First-principles data

[r2SCAN] cubic Ni3VTe4 (No. 215): average volume per atom = 23.3 Å^3/atom
[r2SCAN] KYMn2Te4 (Cm): net magnetic moment μ = 0.00 μB/atom
[r²SCAN+rVV10] KFe2F6 (P-31m): maximum magnetic moment on an individual atom = 3.78 μB, magnetisation μ0M = 0.76 T, absolute value of the spin polarization at EF = 100 %, min(E_non-FM) − EFM = 0.0 meV per magnetic atom
[r2SCAN] HfFeIr2 (P4/mmm), no spin: average volume per atom = 14.5 Å^3/atom